DFT results

## ordered ZrMo0.75W0.25Si (C2/m, No. 12)
DFT (PBEsol) results
volume: 17 Å³/atom